GaAl5GeBN8 [#42], long dopant–dopant distance by rev-vdW-DF2 (remark: doubtful: it includes the strain energy of another functional's geometry) → interaction energy of the pair (negative for attraction) -0.704 eV
Ca3Zr3Te3S2O16 [#1], pair in the close arrangement by rev-vdW-DF2 (remark: doubtful: it includes the strain energy of another functional's geometry) → interaction energy of the pair (negative for attraction) 0.199 eV
B24AuSi7 [#1], long dopant–dopant distance by r2SCAN+D3(BJ) (remark: doubtful: the reference from which the result counts may be unsound) → interaction energy of the pair (negative for attraction) -0.773 eV
BeSe8 [#1], intermediate defect pair by LDA (remark: doubtful: it includes the strain energy of another functional's geometry) → interaction energy of the pair (negative for attraction) -0.707 eV
Se18S8I [C2], middle pair by LDA (remark: doubtful: it includes the strain energy of another functional's geometry) → interaction energy of the pair (negative for attraction) -0.325 eV
Rh6Bi3Te8Se [#1], long dopant–dopant distance by SevenNet-l3i5 (machine-learned potential) (remark: doubtful) → interaction energy of the pair (negative for attraction) -0.066 eV
Sr4Sn2PO7 [#8], intermediate defect pair by SCAN0 (remark: doubtful: it includes the strain energy of another functional's geometry) → interaction energy of the pair (negative for attraction) -4.548 eV
Pt6Te7I [#8], pair in the close arrangement by r2SCAN (remark: doubtful: the reference from which the result counts may be unsound) → interaction energy of the pair (negative for attraction) -0.110 eV
Hf2Zr5TaON7 [#1], intermediate defect pair by r2SCAN (remark: doubtful: the reference from which the result counts may be unsound) → interaction energy of the pair (negative for attraction) 0.162 eV
Cs6Tl3Ti3Br16Cl2 [#8], pair in the close arrangement by PET-OMat-S (machine-learned potential) (remark: doubtful: the cells may differ in a second way, such as a distortion that only some of them made, so their differences needn't come from the stated change) → interaction energy of the pair (negative for attraction) -0.131 eV
Ge3Bi10Se2Te21 [#143], long dopant–dopant distance by LDA (remark: doubtful: it includes the strain energy of another functional's geometry) → interaction energy of the pair (negative for attraction) -0.314 eV
Zr5TaCoGa2 [#8], pair in the close arrangement by r2SCAN+SOC (remark: doubtful: it includes the strain energy of another functional's geometry) → interaction energy of the pair (negative for attraction) 0.371 eV
Sr4Ta2PN5 [P1], middle pair by r2SCAN → interaction energy of the pair (negative for attraction) -0.567 eV
NaZn7O8 [#42], pair in the close arrangement by CHGNet 0.3.0 (machine-learned potential) → interaction energy of the pair (negative for attraction) 0.796 eV
ordered Cd1.5Zn6.5AuSe6Te3 [#1], long dopant–dopant distance by N12 (remark: doubtful: it includes the strain energy of another functional's geometry) → interaction energy of the pair (negative for attraction) 0.010 eV
Ta6VMo5C2N6 [#99], intermediate defect pair by HSE06 (remark: doubtful: it includes the strain energy of another functional's geometry) → interaction energy of the pair (negative for attraction) -0.111 eV
CsK11Ga12H12 [P1], far pair by r2SCAN+D4 (remark: doubtful: it includes the strain energy of another functional's geometry) → interaction energy of the pair (negative for attraction) -0.010 eV
Li3Ta3O8N [#2], pair in the close arrangement by r2SCAN → interaction energy of the pair (negative for attraction) -1.930 eV
Ag9Ga2Sn16 [#8], long dopant–dopant distance by r2SCAN+SOC (remark: doubtful: it includes the strain energy of another functional's geometry) → interaction energy of the pair (negative for attraction) -0.009 eV
Ir6Cu6Al11Ga [P1], close pair by HISS (remark: doubtful: it includes the strain energy of another functional's geometry) → interaction energy of the pair (negative for attraction) -0.176 eV
Zn6AgTi7O21 [#1], pair in the close arrangement by MACE-MPA-0+D3(BJ) (machine-learned potential) → interaction energy of the pair (negative for attraction) 0.216 eV
Ru4BeSn7 [#8], intermediate defect pair by WC (remark: doubtful: it includes the strain energy of another functional's geometry) → interaction energy of the pair (negative for attraction) -0.289 eV
Pt2Au4GaSn5 [#1], pair in the close arrangement by HSE06 (remark: doubtful: it includes the strain energy of another functional's geometry) → interaction energy of the pair (negative for attraction) -0.069 eV
Mg2Cd4Zn2PTe7 [#8], pair in the close arrangement by PET-OMat-S (machine-learned potential) → interaction energy of the pair (negative for attraction) 0.576 eV